OsTm3 (Pnma, No. 62); DFT (r2SCAN); imaginary dielectric function ε2 (interband only) at 3 eV: 16; imaginary dielectric function ε2 (interband only) at 5 eV: 6.5
CaLa2NiSr (P4/mmm, No. 123); DFT (r2SCAN); modulus of rigidity (G): 13.6 GPa; Young's modulus E: 35.3 GPa; Poisson's ratio: 0.30; density: 4.19 g cm⁻³; B: 29.4 GPa; A^U: 0.31
BaFeNpO5 (C2/c, No. 15); r²SCAN+U; effective mass of electrons at an angle of 2° to the crystallographic c axis: 1.0 m_e; electron effective mass me* along the b direction: 5.5 m_e; effective electron mass at 2° to the a* axis: 8.2 m_e
C10H6AgNO2 (P-1, No. 2); r²SCAN+rVV10 shifted to the HSE06 gap; refractive index at 589 nm for light polarized at 38° to a: 1.63; RI at 589 nm (vibration direction 31° from b): 2.04; principal index of refraction at λ = 589 nm with vibration direction 43° from c: 2.27
Ti3Ni (Pm-3n); DFT (r2SCAN); Fermi-level DOS projected onto Ti 3d orbitals (per eV per Ti atom): 0.90; Fermi-level DOS projected onto Ni 3d orbitals (per eV per Ni atom): 0.32
Pb3TcO6 (Cmc21); r²SCAN+rVV10; shortest Tc–O bond length: 1.75 Å; shortest Pb–O bond length: 2.26 Å
As2SbSr2 (P4/mbm, No. 127); r²SCAN+rVV10; bare conduction-electron plasma energy Ep: 2.92 eV; smallest principal value of unscreened ħω_p: 2.48 eV; energy of the lowest-lying plasmon: 1.52 eV; extent of the optically clear region above the plasmon energy: 0.00 eV; plasmonic quality factor −ε1/ε2 at 633 nm: 0.15; total solar absorptance of an opaque surface: 45 %
As4Na2Ra (C2/c, No. 15); r²SCAN+rVV10; shortest As–As bond length: 2.43 Å; shortest Na–As bond length: 3.05 Å; shortest Ra–As bond length: 3.40 Å